First-principles data

Task: estimate the DFT (r2SCAN) result for PtCrSnO6 (P42nm) (at 600 K).
Answer: median MFP of heat-carrying phonons 39 nm, median group velocity v_g of the heat carriers 3.5 km s⁻¹ and κ-weighted median phonon relaxation time 9.2 ps

Task: estimate the DFT (r2SCAN) result for ordered Mg0.5Zn0.5S (I-42d) (remark: signs depend on the cell's orientation).
Answer: piezoelectric polarisation per unit strain, e14 0.22 C/m2 and piezoelectric polarisation per unit strain, e36 0.25 C/m2

Task: estimate the DFT (r2SCAN) result for CaSc2HfO6 (R3).
Answer: static relative permittivity 17

Q: What does DFT (r2SCAN) give for BiV3O9 (C2221)?
A: The dω/dP of the highest-frequency phonon is 3.5 cm-1/GPa, the γ_i of the highest-frequency mode is 0.13 and the B_0 is 38 GPa.

Task: estimate the r2SCAN with spin–orbit coupling result for electrons in LaY15O24 (C2).
Answer: Seebeck coefficient S at T = 600 K and doping concentration 1e+18 cm⁻³ -515 uV/K, Seebeck coefficient S at T = 600 K and doping concentration 1e+19 cm⁻³ -319 uV/K, Seebeck coefficient S at T = 600 K and doping concentration 1e+20 cm⁻³ -140 uV/K and Seebeck coefficient S at T = 600 K and doping concentration 1e+21 cm⁻³ -14 uV/K

Q: What does HSE06 with spin–orbit coupling give for electrons in tetragonal double perovskite Ba2YTaO6?
A: The Seebeck coefficient S at T = 900 K and doping concentration 1e+18 cm⁻³ is -734 uV/K, the Seebeck coefficient S at T = 900 K and doping concentration 1e+19 cm⁻³ is -536 uV/K, the Seebeck coefficient S at T = 900 K and doping concentration 1e+20 cm⁻³ is -340 uV/K and the Seebeck coefficient S at T = 900 K and doping concentration 1e+21 cm⁻³ is -160 uV/K.

Q: What does DFT (r2SCAN) give for Hf2Pd2In (P4/mbm)?
A: The dω/dP of the highest-frequency phonon is 2.7 cm-1/GPa, the γ_i of the highest-frequency mode is 1.88, the lowest mode gamma of vibrations at 50 cm-1 or higher is 1.4 and the B_0 is 146 GPa.

Task: estimate the DFT (r2SCAN) result for YbCu4Ag (F-43m).
Answer: F_vib(50 K) 25 meV per atom, F_vib(100 K) 20 meV per atom, F_vib(200 K) -2 meV per atom, F_vib(298 K) -36 meV per atom, F_vib(600 K) -183 meV per atom and F_vib(1000 K) -438 meV per atom